gaseous Mo(NtBu)2(NMe2)2, name: bis(tert-butylimido)bis(dimethylamido)molybdenum
functional: ωB97M-V without VV10//ωB97X-D3(BJ)
μ_tot: 0.42 D

gaseous RuO(SiH3)F3
functional: ωB97X-D3(BJ)
remark: a species has a lower, rearranged form
μ_tot: 4.02 D